NaLiInGaTe4 in I-4 by r²SCAN+rVV10 → density 4.52 g/cm³, cohesive energy 3.01 eV/atom